DFT results

With r2SCAN+rVV10, we obtain for the band of the rock of SiH3 bonded to Si (2 modes per cell) at the reacting site before the step SiH3* → SiH* + H2(g) (at two bonded surface atoms (Si-SiH3 and Si-H)) on otherwise H-covered Si(110) (1.3 nm² cell) an ω_harm (lowest mode of the band) of 519 cm^-1 and a highest harmonic frequency in the band of 529 cm^-1.
With transition-state theory on optB88-vdW//r2SCAN+rVV10, we obtain for the reaction MoCl5 → MoCl4* + Cl* at a full inhibitor layer of butanoic acid (bound by nPrCOOH + OH* → C4H7O2* + H2O; 4.5 per nm²), less one molecule per cell, on amorphous Al₂O₃ surface bearing 7.2 OH groups per nm² (1.11 nm² surface unit cell, gas-phase pressure of 10 Pa) (remark: not checked against measurements; no saddle was found; one patch of a glass that a learned potential made; the product can fall back, so it assumes a further step that takes 1 s; the products lie above the transition state; the reference layer relaxed to a lower form; the slab has a lower form; with estimated vibrations) a log10 of the net rate per site in s⁻¹ at 250 °C, for this reaction in the absence of competing ones of -12.7, a log10 of the net rate per site in s⁻¹ at 400 °C, for this reaction in the absence of competing ones of -11.4 and a log10 of the net rate per site in s⁻¹ at 550 °C, for this reaction in the absence of competing ones of -11.8.
Calculations on the gas-phase dissociative electron attachment e⁻ + APTES → CH3CH2OSi(CH2CH2CH2)(OCH2CH3)2 + NH2⁻ (parent molecule: (3-aminopropyl)triethoxysilane) with r2SCAN-D4//ωB97X-D3(BJ) (remark: not checked against measurements) yield a 0 K thermochemical threshold energy of 2.75 eV.
With RPBE//rev-vdW-DF2, we obtain for bond cleavage in Mo(NH)(PF₃)₃* yielding MoN(PF₃)₃* and H* on the Mo/N-terminated (001) facet of β-phase Mo₂N an intrinsic activation energy of the surface step, from the adsorbed reactant of 1.24 eV.
Calculations on wurtzite AlN with Sc on an Al site paired with a vacant N site at the 180° domain wall on (101̄0) ((10-10) IDB*, defect charge q = +1, sites (0.333, 0.667, 0) and (-0.333, 0.333, 0) referred to the non-polar parent structure, wall area per defect 93 Å²) with r2SCAN+rVV10 (remark: not checked against measurements; uncorrected for its images' field, which can attract the wall) yield a defect–wall interaction energy, with attraction counted as positive of 0.313 eV and an unsigned energy difference of the defect between the two domains of 0.000 eV.
Calculations on polar orthorhombic Hf₀.₅Zr₀.₅O₂ (space group 29) with cation-site Ga at 12.5% and compensating O vacancies on 3.12% of the O sublattice ((001) epitaxial film, -2% biaxial strain, alloy modeled by one Hf₁₄Zr₁₄Ga₄O₆₂ SQS) with DFT-r2SCAN (remark: not checked against measurements) yield a lattice parameter a of 5.166 Å, a cell parameter b of 4.926 Å and a c-axis lattice constant of 5.137 Å.
With transition-state theory on r2SCAN+rVV10, we obtain for the reaction [C5H6O2]H* + Hf(NEtMe)4 → [C5H6O2]Hf(NEtMe)3* + HNEtMe (Hf(NEtMe)4 = tetrakis(ethylmethylamido)hafnium) at a full inhibitor layer of acetylacetone (enol) (bound by Hacac → C5H7O2* + ½ H2; 2.5 per nm²), less one molecule per cell, on Ru (0001), bare (1.57 nm² surface unit cell, gas-phase pressure of 10 Pa) (remark: not checked against measurements; with estimated vibrations) an activation energy of the reaction from the adsorbed state, from the local Arrhenius slope at 250 °C of 0.16 eV, a log10 of the frequency factor for reaction of the adsorbed molecule in s⁻¹ at 250 °C of 9.7, a log10(k/s⁻¹) from the adsorbed state at 250 °C of 8.2, a lg(k_rev/s⁻¹), T = 250 °C of 4.6 and a log10 of the reaction probability per surface collision at 250 °C of -0.3.
With binary-encounter-Bethe (BEB) theory on Hartree-Fock orbitals with an ωB97M-V threshold, we obtain for gaseous TiFCl3 (name: trichlorofluorotitanium) (remark: not checked against measurements; Hartree-Fock's electronic state may differ from DFT's) a 12 eV total electron ionisation (EI) cross-section of 0.00508 Å², a 15 eV total electron ionisation (EI) cross-section of 0.692 Å², a 20 eV total electron ionisation (EI) cross-section of 3.52 Å², a 30 eV total electron ionisation (EI) cross-section of 7.59 Å², a 50 eV total electron ionisation (EI) cross-section of 11.1 Å² and a 70 eV total electron ionisation (EI) cross-section of 12.0 Å².
Calculations on 1/2[11̄0](111) slip in cubic Cu₃Au (Pm3̄m, cubic) (slip between atomic layers 2.09 Å apart, 3% compression along the plane normal, energies as enthalpies at fixed normal stress) with LDA on r2SCAN geometries (remark: not checked against measurements) yield a γ_usf with in-plane atomic positions held fixed and relaxation along the plane normal of 752 mJ/m² and a generalized stacking fault energy (GSFE) at the end of the slip path, relaxed only normal to the fault plane of 184 mJ/m².
With transition-state theory on rev-vdW-DF2//r2SCAN+rVV10, we obtain for the reaction [C2H3O2]* + MoCl5 → Cl* + [C2H3O2]MoCl4 at a full inhibitor layer of acetic acid (bound by AcOH + NH2* → C2H3O2* + NH3; 4.3 per nm²) on NH₂/NH-terminated amorphous Si₃N₄ (4.3 NH₂/nm², 4.3 NH/nm²) (1.16 nm² surface unit cell, gas-phase pressure of 10 Pa) (remark: not checked against measurements; an unconfirmed saddle; its edge-sharing tetrahedra may be unusually reactive; one patch of a glass that a learned potential made; the slab has a lower form; with estimated vibrations) a log10(k/s⁻¹) from the adsorbed state at 400 °C of -1.6.
With r2SCAN with HSE06 band edges, we obtain for the Pt_Zr defect in monoclinic ZrO₂ (P2₁/c, monoclinic) a lowest charge state that is stable of -4 e.
With DFT-r2SCAN, we obtain for an O atom (bonded to 2 In and 2 Zn at 1.98 to 2.52 Å) in amorphous In-Zn mixed oxide with a molar In-to-Zn ratio of 1:2 (quenched, defect-free, sample ID 1) (remark: such values missed their lab check; a learned potential made the glass) a C_Q(¹⁷O) of 2.93 MHz and a quadrupole asymmetry parameter η of 0.25.